{"formula": "Se_Si in the film at the a-Ti0.50Si0.50/Si interface (sample 8, site 10, neighbors: 7 Ti, 2 Si)", "xc": "r2SCAN (VASP, relaxed)", "energy of segregation from the bulk [eV]": -1.75, "electron Schottky barrier shift Δφ_Bn [eV]": -0.0193, "change in volume relative to the undoped structure [Å³]": 2.13}
{"formula": "Ga in a void of the film (site 1, with 3 Ge and 2 Si as neighbours) at a contact of amorphous Ti0.50(Si,Ge)0.50 on Si0.5Ge0.5, sample 15", "xc": "PET-MAD (a learned potential, unrelaxed)", "energy of segregation from the bulk [eV]": 0.815}
{"formula": "indium incorporated on the silicon site surrounded by 1 Ti, 1 Ge and 3 Si (plane 1, site 1) in sample 17 of Si0.5Ge0.5 contacted with amorphous Ti0.50(Si,Ge)0.50", "xc": "PET-MAD (a learned potential, unrelaxed)", "energy of segregation from the bulk [eV]": -0.292}
{"formula": "S for Si in plane 2 (site 1, with 3 Ge and 1 Si as neighbours) at a contact of amorphous Ti0.50(Si,Ge)0.50 on Si0.5Ge0.5, sample 10", "xc": "HSE06 (VASP, unrelaxed)", "energy of segregation from the bulk [eV]": -1.45, "electron Schottky barrier shift Δφ_Bn [eV]": -0.344}
{"formula": "substitutional B on Si site 2 (2 Ti, 3 Ge and 1 Si neighbors) in the amorphous Ti0.33(Si,Ge)0.67 contact layer on Si0.5Ge0.5 (sample 3)", "xc": "HSE06 with spin–orbit coupling", "energy of segregation from the bulk [eV]": -0.488, "electron Schottky barrier shift Δφ_Bn [eV]": 0.158}
{"formula": "In-on-Si defect in atomic layer 3 (site 1, next to 4 Si atoms) of the Si/amorphous Ti0.33Si0.67 junction, sample 4", "xc": "r2SCAN (VASP, relaxed)", "energy of segregation from the bulk [eV]": -0.0634, "electron Schottky barrier shift Δφ_Bn [eV]": 0.459, "change in volume relative to the undoped structure [Å³]": 6.37}
{"formula": "Al impurity with 4 germanium and 1 silicon neighbors in a cavity of the amorphous Ti0.50(Si,Ge)0.50 overlayer contacting the Si0.5Ge0.5 substrate (site 2 of sample 11)", "xc": "PET-MAD (a learned potential, unrelaxed)", "energy of segregation from the bulk [eV]": 0.3}
{"formula": "P-on-Si defect in atomic layer 4 (site 2, next to 4 Si atoms) of the Si/amorphous Co0.50Si0.50 junction, sample 1", "xc": "r2SCAN (our DFT code, unrelaxed)", "energy of segregation from the bulk [eV]": -0.576, "electron Schottky barrier shift Δφ_Bn [eV]": -0.626}
{"formula": "C_Si in the film at the a-Ti0.50Si0.50/Si interface (sample 11, site 1, neighbors: 6 Ti, 2 Si)", "xc": "HSE06 with spin–orbit coupling (our DFT code)", "energy of segregation from the bulk [eV]": 0.389, "electron Schottky barrier shift Δφ_Bn [eV]": -0.0161}
{"formula": "Ga in a void of the film (site 2, with 1 Ti and 5 Ge as neighbours) at a contact of amorphous Ti0.50Ge0.50 on Ge, sample 1", "xc": "HSE06 with spin–orbit coupling", "energy of segregation from the bulk [eV]": 0.316, "electron Schottky barrier shift Δφ_Bn [eV]": -0.133}
{"formula": "amorphous Ti0.50(Si,Ge)0.50 contact to Si0.5Ge0.5 with Ge replaced by Se at film site 1 (neighbouring atoms 4 Ti, 2 Ge and 1 Si, sample 22)", "xc": "r2SCAN (VASP, relaxed)", "energy of segregation from the bulk [eV]": -2.42, "electron Schottky barrier shift Δφ_Bn [eV]": 0.0502, "change in volume relative to the undoped structure [Å³]": 3.45}
{"formula": "substitutional Sb on Si site 2 (2 Ge and 2 Si neighbors) in layer 1 of the a-Ti0.50(Si,Ge)0.50/Si0.5Ge0.5 interface (sample 11)", "xc": "HSE06 with spin–orbit coupling", "energy of segregation from the bulk [eV]": -1.12, "electron Schottky barrier shift Δφ_Bn [eV]": -0.547}
{"formula": "In for Si in plane 2 (site 1, with 4 Si as neighbours) at a contact of amorphous Pt0.50Si0.50 on Si, sample 3", "xc": "r2SCAN (VASP, relaxed, spin orbit: False)", "energy of segregation from the bulk [eV]": -0.312, "electron Schottky barrier shift Δφ_Bn [eV]": -0.00497, "change in volume relative to the undoped structure [Å³]": 4.11}
{"formula": "In-on-Si defect in atomic layer 5 (site 1, next to 4 Si atoms) of the Si/amorphous Ni0.50Si0.50 junction, sample 4", "xc": "r2SCAN (VASP, relaxed, spin orbit: False)", "energy of segregation from the bulk [eV]": -0.0242, "electron Schottky barrier shift Δφ_Bn [eV]": 0.332, "change in volume relative to the undoped structure [Å³]": 6.31}
{"formula": "in-film As-on-Si substitution with 2 Ti and 4 Si neighbours at the a-Ti0.50Si0.50-on-Si contact (site 1, wide sample 4)", "xc": "HSE06 with spin–orbit coupling", "energy of segregation from the bulk [eV]": -1.47, "electron Schottky barrier shift Δφ_Bn [eV]": 0.057}
{"formula": "Se-on-Si defect in atomic layer 1 (site 1, next to 4 Si atoms) of the Si/amorphous Ni0.50Si0.50 junction, sample 3", "xc": "r2SCAN (VASP, relaxed)", "energy of segregation from the bulk [eV]": -1.52, "electron Schottky barrier shift Δφ_Bn [eV]": -0.633, "change in volume relative to the undoped structure [Å³]": 5.57}
{"formula": "Ga for Si in plane 1 (site 4, with 4 Ti and 4 Si as neighbours) at a contact of amorphous Ti0.50Si0.50 on Si, sample 3", "xc": "r2SCAN (VASP, relaxed)", "energy of segregation from the bulk [eV]": -1.12, "electron Schottky barrier shift Δφ_Bn [eV]": 0.0286, "change in volume relative to the undoped structure [Å³]": 2.14}
{"formula": "substitutional Sb on Si site 1 (2 Ti and 4 Si neighbors) in layer 1 of the a-Ti0.50Si0.50/Si interface (sample 14)", "xc": "PET-MAD (a learned potential, unrelaxed)", "energy of segregation from the bulk [eV]": 0.988}
{"formula": "boron impurity in a cavity of the amorphous Ti0.50Si0.50 overlayer at its contact with the silicon substrate (site 3, neighbouring 1 Ti and 3 Si, sample 1)", "xc": "r2SCAN (VASP, relaxed)", "energy of segregation from the bulk [eV]": -0.605, "electron Schottky barrier shift Δφ_Bn [eV]": -0.0162, "change in volume relative to the undoped structure [Å³]": 1.66}
{"formula": "substitutional P on Si site 1 (2 Ge and 2 Si neighbors) in layer 3 of the a-Ti0.50(Si,Ge)0.50/Si0.5Ge0.5 interface (sample 9)", "xc": "HSE06 with spin–orbit coupling", "energy of segregation from the bulk [eV]": -0.309, "electron Schottky barrier shift Δφ_Bn [eV]": -0.462}
{"formula": "Sn-on-Si defect in atomic layer 4 (site 1, next to 4 Si atoms) of the Si/amorphous Pt0.50Si0.50 junction, sample 3", "xc": "r2SCAN (VASP, relaxed)", "energy of segregation from the bulk [eV]": 0.0281, "electron Schottky barrier shift Δφ_Bn [eV]": -0.0218, "change in volume relative to the undoped structure [Å³]": 7.18}
{"formula": "Ga-on-Si defect in atomic layer 3 (site 4, next to 4 Si atoms) of the Si/amorphous Co0.50Si0.50 junction, sample 3", "xc": "r2SCAN (VASP, relaxed)", "energy of segregation from the bulk [eV]": -0.354, "electron Schottky barrier shift Δφ_Bn [eV]": 0.505}
{"formula": "S for Si in plane 1 (site 1, with 2 Ti and 4 Si as neighbours) at a contact of amorphous Ti0.50Si0.50 on Si, sample 1", "xc": "r2SCAN (VASP, relaxed)", "energy of segregation from the bulk [eV]": -1.98, "electron Schottky barrier shift Δφ_Bn [eV]": -0.0675, "change in volume relative to the undoped structure [Å³]": 8.98}
{"formula": "P-on-Si defect in atomic layer 3 (site 1, next to 4 Si atoms) of the Si/amorphous Ti0.33Si0.67 junction, sample 4", "xc": "HSE06 with spin–orbit coupling", "energy of segregation from the bulk [eV]": -0.826, "electron Schottky barrier shift Δφ_Bn [eV]": -0.805}